Computed values

[r2SCAN] ZrSiO4 in P-6m2 (remark: doubtful): hole effective mass mh* harmonically averaged over directions = 2.328 mₑ
[r2SCAN] alpha-GeTe, -2.4% biaxial strain in the (10-10) plane (remark: without LO-TO splitting): ω_max(Γ) = 163 cm⁻¹ [observed: unstrained GeTe (rhombohedral, R3m): highest zone-centre phonon 140 cm⁻¹ (A1 mode, Raman)]
[r2SCAN] HfWO4 in Cmmm, -3% uniaxial strain along [001]: electronic density of states near the Fermi level (within about 0.2 eV) = 0.621 states/eV per atom, E_strain = 6.539 meV atom⁻¹
[PBEsol] TaTi3Si4 in Pmmm: E_form = -0.5 eV per atom